rhombohedral TiTa in R-3m, No. 166 by EAM (force field) → volume 17.7 Å³ per atom